DFT results

crystal, theory, remark, result
cubic ZnSe(110) with a tetragonal ZnSiAs2(110) overlayer, r²SCAN+rVV10 with dielectric-dependent hybrid r²SCAN band edges, not checked against measurements, valence band offset Ev(ZnSiAs2) − Ev(ZnSe) 1.05 eV; conduction band offset Ec(ZnSiAs2) − Ec(ZnSe) 0.08 eV
"ZnTe0.5625Se0.4375/MgSe0.8125S0.1875 heterojunction, coherently strained to (110)-oriented InP", HSE06 with spin–orbit coupling, -, conduction band offset Ec(MgS0.1875Se0.8125) − Ec(ZnSe0.4375Te0.5625) 0.131 eV; valence band offset Ev(ZnSe0.4375Te0.5625) − Ev(MgS0.1875Se0.8125) 1.584 eV; calculated band gap of ZnTe0.5625Se0.4375 1.887 eV; calculated band gap of MgSe0.8125S0.1875 3.602 eV